formula; symmetry; system; theory; remark; result
clean (0001) surface of ruthenium; -; "surface Ru atom (bonded to 9 Ru, and to Al and C of the adsorbate; 0.1 Å above the adsorbate-free surface's top heavy atom; one of 2 alike) beside intact adsorbed AlMe2(OiPr), coverage 0.99 per nm²"; r2SCAN ΔSCF on r2SCAN+rVV10 geometries; "its lab check passed, but had no case like this; at best metastable, as a reacted form is lower"; "Ru 3d5/2 binding energy (referenced to the Fermi level, calibrated to one measured line) 279.69 eV; Ru 3d5/2 binding energy shift relative to the substrate peak -0.30 eV; Ru 3d5/2 initial-state shift vs. the substrate line -0.28 eV; final-state (screening) contribution to the Ru 3d5/2 binding energy shift from the substrate line -0.02 eV"
beta-gallia; C2/m; La(Ga), octahedral Ga site, neutral, 1e20 defects/cm³; HSE06 (partly with r2SCAN force constants) + T-matrix and Boltzmann transport; the same calculation in r2SCAN missed its lab check; "mode-averaged phonon-defect scattering rate at ν = 1.5 THz 180 ns⁻¹; mode-averaged phonon-defect scattering rate at ν = 2 THz 37 ns⁻¹; mode-averaged phonon-defect scattering rate at ν = 3 THz 120 ns⁻¹; mode-averaged phonon-defect scattering rate at ν = 4 THz 91 ns⁻¹; mode-averaged phonon-defect scattering rate at ν = 6 THz 89 ns⁻¹"
O vacancy near the interface of monoclinic HfO2(001) on amorphous SiO2; -; 1.5 Å into the monoclinic HfO2 from interface 1; TASK; "one site in one model; the same calculation in HSE06 missed its lab check"; "CTL (+2/+1) relative to the m-HfO2 VBM 3.09 eV; CTL (+1/0) relative to the m-HfO2 VBM 3.77 eV; CTL (0/-1) relative to the m-HfO2 VBM 5.03 eV"
amorphous InGaZnO4; -; "O atom (bonded to 2 In, 1 Ga and 1 Zn; 3.96 Å from the defect) at interstitial H (charge -1; as H on metal; nearest metals In at 1.9 Å, In at 1.9 Å, Ga at 2.8 Å, Ga at 2.8 Å and Zn at 3.2 Å)"; r2SCAN; "such values missed their lab check; a learned potential made the glass; usually not the lowest form at this charge; includes a lasting rearrangement of the glass"; "C_Q (e²qQ/h) of ¹⁷O -3.44 MHz; asymmetry parameter η of the electric field gradient tensor 0.11"
amorphous In-Ga-Zn oxide (In:Ga:Zn = 1:2:1); -; "Ga atom (bonded to 5 O; 3.56 Å from the defect) at interstitial H (charge -1; as H on metal; nearest metals Zn at 1.8 Å, In at 1.9 Å, Zn at 2.8 Å, Ga at 3.0 Å and Zn at 3.2 Å)"; r2SCAN; "not checked against measurements; a learned potential made the glass; usually not the lowest form at this charge; includes a lasting rearrangement of the glass; without the cell's charged background, about 0.2 eV higher per unit of positive charge; with the core hole its sign may differ"; "initial-state gallium 1s core-electron binding energy minus its mean value in the film without defects 0.30 eV; Ga 1s binding energy shift without final-state effects, relative to the same atom in the absence of the defect 0.00 eV"
bare NiSi(010), in the setting Pnma, whose b is the shortest axis; -; "surface Ni atom (bonded to 6 Si; 1.4 Å below the surface's top heavy atom; one of 4 alike)"; r2SCAN ΔSCF on r2SCAN+rVV10 geometries; "its lab check passed, but had no case like this; the thin slab distorts; the surface is metastable, as it has a lower form; its calibration, in a metal, may not carry over"; Ni 2p3/2 binding energy (referenced to the Fermi level, calibrated to one measured line) 853.49 eV
gas-phase release of a singly charged hydrogen cation from SiH2BrI⁺ to form SiHBrI; -; -; ωB97M-V//ωB97X-D3(BJ); not checked against measurements; reaction energy for dissociation at 0 K 7.56 eV
Li/Hf co-substituted wurtzite AlN with cation-site fractions of 2.08% Li and 4.17% Hf; -; stress-free, one quasi-random Al45Hf2LiN48 cell, single domain; HSE06; not checked against measurements; "elastic stiffness C11 380 GPa; elastic stiffness C12 139 GPa; elastic stiffness C13 114 GPa; elastic stiffness C33 335 GPa; elastic stiffness C44 116 GPa"
antipolar Pbca HfO2 (010) slab in vacuum (2 cation layers); -; indexed on a 10.0 × 5.2 × 5.0 Å cell, bare; HSE06 on r2SCAN+rVV10 geometries; "not checked against measurements; the film left that phase as it relaxed, and what it became depends on the search"; "slab energy in excess of the bulk crystal divided by the total area of both surfaces 1.286 J/m²; ΔE vs. bulk monoclinic (P21/c) 1067.4 meV per cation; absolute value of the vacuum-level discontinuity across the film 0.00 eV"
Sn substituting for In, with extra H, close to the interface of amorphous Al2O3 with bixbyite-type In2O3(001); -; 3.7 Å into the bixbyite In2O3 from interface 1; r2SCAN; "one site in one model; this method missed its lab check"; "bond length O-H (q = +2) 0.981 Å; harmonic ν(O-H) at charge state +2 3411 cm⁻¹; anharmonically corrected O-H stretching frequency, q = +2 3161 cm⁻¹; harmonic O-D stretch wavenumber at charge state +2 2483 cm⁻¹; anharmonic O-D stretch wavenumber at charge state +2 2351 cm⁻¹"
H-covered Si(001)-2×1, strained by −1.5% in its plane; -; "reaction Si3H8(g) + H* → SiH3* + Si2H6(g) (exchange with a surface group; the molecule's Si atom gives one of its own H atoms to the leaving group, and takes the surface's) at a surface Si atom, 2.29 nm² cell"; transition-state theory on rev-vdW-DF2//r2SCAN+rVV10; "not checked against measurements; a higher saddle may lie on the way"; "log10(k/s⁻¹) from the adsorbed state at 800 °C 4.8; log10(k/s⁻¹) from the adsorbed state at 1000 °C 6.1"
an isolated pair of neutral Li and Ar atoms; -; lowest electronic state found, relative to the separate atoms; scalar-relativistic Hartree-Fock; not checked against measurements; "interaction energy at a separation of 1.2 Å 12.65 eV; interaction energy at a separation of 1.3 Å 8.554 eV; interaction energy at a separation of 1.4 Å 5.768 eV; interaction energy at a separation of 1.5 Å 3.894 eV; interaction energy at a separation of 1.6 Å 2.644 eV; interaction energy at a separation of 1.8 Å 1.271 eV"
TaAs; I41md; -; r2SCAN; not checked against measurements; bulk ballistic conductance per unit area along [1-10] at 300 K 0.0438 ×10¹⁵ S/m²
gaseous Zr(OEt)4; -; name: tetraethoxozirconium; ωB97M-V without VV10//ωB97X-D3(BJ); not checked against measurements; electronic contribution to the mean static polarizability 24.3 Å³
the reaction Al(N(CH3)2)3* + TiI4* → Al(N(CH3)2)3I* + TiI3* on Al-terminated γ-TiAl(110); -; -; harmonic transition-state theory on rev-vdW-DF2; "this method missed its lab check on barriers; an adsorbed state has a lower form, perhaps behind a barrier; the program warned about an electronic state; close to its periodic image, so may depend on the cell's size; a lower minimum lies just before the saddle"; "log10 of the site-normalized forward rate constant in s⁻¹ at unit coverages, 200 °C 13.0; log10 of the site-normalized forward rate constant in s⁻¹ at unit coverages, 300 °C 13.1; log10 of the site-normalized forward rate constant in s⁻¹ at unit coverages, 400 °C 13.1"
amorphous oxide with a metal composition of In:Ga:Zn = 5:1:6; -; "In atom (with a share of the trapped electrons; neighbours O at 2.09, 2.17, 2.19 and 2.38 Å; nearest metal In at 2.78 Å; 2.77 Å from the defect) at interstitial H (charge -1; as a hydroxyl; nearest metals Zn at 2.4 Å, In at 2.6 Å, In at 2.8 Å, In at 2.9 Å and In at 3.1 Å)"; LAK on r2SCAN geometries; "such values missed their lab check, which had only other elements; a learned potential made the glass; metals trap two of the electrons, and in HSE06 such forms are almost never as stable as charge +1; includes a lasting rearrangement of the glass"; "nuclear quadrupole interaction constant C_Q(¹¹⁵In) -280 MHz; asymmetry parameter η of the electric field gradient tensor 0.41"
unsupported (-111) nanosheet comprising 5 cationic layers of m-Hf0.5Zr0.5O2 (P21/c); -; Hf and Zr in alternate planes, with 1 × (O replaced by 2 Cl) on each face per 44 Å² cell; r2SCAN+rVV10; not checked against measurements; "tensile surface stress along the 6.73 Å in-plane lattice vector (compression negative) 0.84 N/m; surface stress perpendicular to the 6.73 Å cell edge (tensile positive) 1.63 N/m; unsigned shear surface stress along the cell's 6.73 Å side 0.02 N/m"
single Ru adatom on the Cu(111) surface alloy with 25 at.% Ga in the outermost layer; -; -; r2SCAN+rVV10; "this method missed its lab check on metal adatoms; the added element's arrangement is assumed"; E_ads (vs. isolated atom, negative = bound) -3.531 eV
parallel bilayer of CdI2-type ZnCl2 on H-MoTe2 sliding from AbA BcA to AbA CaB stacking; -; sites lettered from the bottom, anions in capitals, strained to a common lattice; r2SCAN+rVV10; "not checked against measurements; rough, as the fitted sliding curve is poor"; "sliding barrier (out of AbA BcA stacking) 14.85 meV per unit cell; sliding barrier per area (out of AbA BcA stacking) 1.374 meV/Å²; E_barrier for sliding from AbA CaB 5.78 meV per unit cell"
amorphous oxide with a metal composition of In:Ga:Zn = 1:1:4; -; "O atom (neighbours Zn at 1.84 Å (which has 3 O), Zn at 1.94 Å (4 O), Zn at 1.95 Å (4 O); 2.95 Å from the defect) at an O vacancy (charge +1; the missing O was bonded to 1 Ga and 3 Zn; nearest metals Ga at 1.7 Å, Zn at 1.7 Å, Zn at 2.2 Å, Zn at 2.6 Å and Zn at 2.9 Å)"; LAK on r2SCAN geometries; "a learned potential made the glass; this form is never the stable one in HSE06"; "spin-up minus spin-down s-electron count in the atomic PAW sphere 0.003 electrons; p-projected spin density integrated over the atomic PAW sphere 0.074 electrons"
the transition state of the gas-phase reaction CoCp(CO) + SiH3OH → CoH(OSiH3)Cp(CO); -; "triplet path; second reactant: a molecular model of a lone silanol, in its smallest model; surface modeled: silica"; ωB97X-D3(BJ); -; "H···O separation in the bond undergoing cleavage 1.58 Å; bond order (Mayer) of the H–O bond undergoing cleavage 0.14; r(Co–H) for the bond being formed 1.47 Å; Mayer bond order of the incipient Co···H bond 0.67; r(Co–O) for the bond being formed 1.94 Å; Mayer bond order of the incipient Co···O bond 0.63"
a shorted capacitor of polar (Pca21) Hf0.5Zr0.5O2 (001) between W(110) electrodes; -; 8 cation planes thick, ordered alloy, at +2% biaxial strain, bcc W strained to fit the film, abrupt single-domain model, polarization counted from cubic fluorite; r2SCAN+rVV10; the same calculation in HSE06 missed its lab check; "electron barrier height for polarization directed away from the interface 1.52 eV; electron injection barrier at the electrode to which the polarization points 1.87 eV; hole barrier height for polarization directed away from the interface 3.02 eV; depth of the valence-band maximum below the electrode Fermi level (P toward the interface) 2.68 eV"
α-quartz silicon dioxide; P3_221; (V(Si)–V(O)) defect complex, net spin 0 μB at charge 0 and 1 μB at charge -1, in a metastable form at charge -1; r2SCAN; "a lower electronic state was found; such values missed their lab check"; "energy released on relaxing charge state 0 from the equilibrium geometry of charge state -1 to its own 2.35 eV; energy released on relaxing charge state -1 from the equilibrium geometry of charge state 0 to its own 4.09 eV"
dissociation of adsorbed CCOH into adsorbed CCO and H on Rh(211); -; -; harmonic transition-state theory on rev-vdW-DF2; this method missed its lab check on barriers; "decadic logarithm of the forward rate coefficient in s⁻¹ at 200 °C 3.6; decadic logarithm of the forward rate coefficient in s⁻¹ at 300 °C 5.3; decadic logarithm of the forward rate coefficient in s⁻¹ at 400 °C 6.5; lg(k_rev/s⁻¹) at 300 °C, site-normalised, unit coverages 2.3"